MnCoFeNi₅ (space group P4/mmm) | DFT-PBE | V/N 11 A^3/atom